First-principles data

| Crystal | Symmetry | Method | Harmonic heat capacity per volume at 298 K by r2SCAN+U [MJ/(m³·K)] |
|---|---|---|---|
| orthorhombic Li2CrO3 | No. 36 | derived from harmonic phonons (r2SCAN+U, with PBEsol+U's Born charges) | 2.82 |